Simulation summary

Formula, Symmetry, System, Method, Result
Nb4VGa3, I4/mcm, "(101) surface, 8.9 Å film", hybrid DFT (HSE06), calculated electronic band gap 0.00 eV
CoNi3Cu4, "P4mm, No. 99", "neutral Ni_Co, 32-site supercell, all Δμ = 0 relative to the elemental phases", DFT (r2SCAN), formation enthalpy -0.05 eV